crystal & space group & system & functional & remark & result \\
\hline
C40 chromium disilicide & No. 180 & substitutional Te impurity at the Cr site (TeCr), dopant: Te, 16.7% & LDA & - & calculated energy gap between occupied and unoccupied states 0.000 eV \\
CdZn$_{3}$S$_{2}$Te$_{2}$ (11$\bar{2}$0) surface & No. 156 & 4.1 Å thick layer & r2SCAN & - & electron affinity (EA) 3.1 eV \\
TiAl3-type Pd$_{3}$In & No. 139 & substitutional Ti impurity at the Pd site (TiPd) (site 2 of 2), on 1 of 24 sublattice sites & PBEsol & - & density of states within about 0.4 eV of the Fermi energy 0.496 states/eV per atom \\
PtNi$_{2}$Cu$_{3}$ & No. 187 & - & PBEsol+DMFT & - & largest long-lived d-shell local moment in the paramagnetic state 0.383 μB; maximum short-time (τ = 0) d-shell moment 1.040 μB; m*/m$_{band}$ 2.113 \\
Sc$_{2}$Te$_{3}$ (scandium sesquitelluride) & No. 71 & (010)-oriented surface, 8.7 Å thick layer & HSE06 & - & surface energy γ 0.3 J/m² \\
Sc$_{2}$Zn & No. 139 & - & PET-OMat-S (machine-learned potential) & - & lowest optical phonon frequency at Γ (imaginary shown as negative) 144.9 cm⁻¹ \\
Ca2GaAl & Cmcm & neutral H interstitial, 32-atom cell & v2-sregTM & - & density of states within about 0.4 eV of the Fermi energy 0.571 states/eV per atom \\
Ti$_{3}$In & No. 221 & - & vdW-DF3-opt2 & - & density of states within about 0.2 eV of the Fermi energy 1.089 states/eV per atom \\
orthorhombic lanthanum gallium oxide & - & substitutional Hg impurity at the Ga site (HgGa), on 1 of 8 sublattice sites & HSE06 & - & cell parameter a 5.633 angstrom; unit-cell parameter b 7.836 angstrom; cell parameter along the c axis 5.554 angstrom; average distance from the dopant site to its 6 nearest neighbors 2.190 angstrom; relative change in volume per atom 3.952 % \\
Ti$_{7}$Bi & No. 139 & substitutional Mn impurity at the Ti site (MnTi) (next to 4 Bi and 8 Ti), on 1 of 28 sublattice sites & r2SCAN & doubtful: the cells may be in different spin or electronic states, so their differences needn't come from the stated change & substitution energy E$_{sub}$ -0.2 eV \\
VTlF$_{2}$ (11$\bar{2}$0) surface & No. 166 & 8.2 Å thick layer & PBEsol & - & work function φ 3.2 eV \\
Zr3O & P6322 & (11-20) surface, 8.4 Å film & HSE06 & - & work function φ 3.3 eV \\